Computed values

- Na4Mg2Se3S (Fmm2): PBE0 (remark: doubtful: it includes the strain energy of another functional's geometry) energy relative to the composition-weighted average of Na2MgSe2 and Na2MgS2 in their P-4m2 forms 1.734 meV per atom